First-principles data

AlSnO(BO3) (Pnma) (T = 600 K) was studied in DFT (r2SCAN), where its frequency at which the normalised accumulated lattice thermal conductivity for 100 nm crystallites reaches 50% equals 74 cm⁻¹ and its frequency at which the normalised accumulated lattice thermal conductivity for 100 nm crystallites reaches 90% equals 402 cm⁻¹.

Si7C (P-43m) was studied in HSE06 with spin–orbit coupling, where its intrinsic electron or hole concentration at 300 K equals 1.3e+17 cm^-3, its intrinsic electron or hole concentration at 600 K equals 2.8e+18 cm^-3 and its intrinsic electron or hole concentration at 900 K equals 1.1e+19 cm^-3.

CB electrons in AuCdSb (F-43m) was studied in r2SCAN with spin–orbit coupling (remark: The undoped crystal's own electrons and holes change the coefficient by 10 μV/K or more up to 10²¹ per cm³ at 300 K, up to 10²¹ at 600 K and up to 10²¹ at 900 K, and the second set's often at heavier doping and lower temperature too. Those values, of which some even have their sign reversed, hang on the overlap, and on giving electrons and holes the same relaxation time. r2SCAN can close a real gap. HSE06 gives these bands no gap), where its Seebeck coefficient S at T = 900 K and doping concentration 1e+18 cm⁻³ equals 1 uV/K, its Seebeck coefficient S at T = 900 K and doping concentration 1e+19 cm⁻³ equals 1 uV/K, its Seebeck coefficient S at T = 900 K and doping concentration 1e+20 cm⁻³ equals 1 uV/K and its Seebeck coefficient S at T = 900 K and doping concentration 1e+21 cm⁻³ equals -4 uV/K.

Within HSE06 with spin–orbit coupling, CB electrons in C6H12Cl2GeSe2 (Cmc2_1) is found to have a Seebeck coefficient S at T = 300 K and doping concentration 1e+18 cm⁻³ of -606 uV/K, a Seebeck coefficient S at T = 300 K and doping concentration 1e+19 cm⁻³ of -409 uV/K, a Seebeck coefficient S at T = 300 K and doping concentration 1e+20 cm⁻³ of -222 uV/K and a Seebeck coefficient S at T = 300 K and doping concentration 1e+21 cm⁻³ of -67 uV/K.